{"formula": "Ti9Zn3CN2", "sg": "P-3m1", "xc": "PET-MAD-S 1.6 (machine-learned potential)", "incompressibility [GPa]": 153}
{"formula": "PtAl4Si (platinum aluminum silicide)", "sg": "R-3m", "case": "(10-10) face, 4.9 Å thick layer", "xc": "N12", "work function Φ [eV]": 4.0}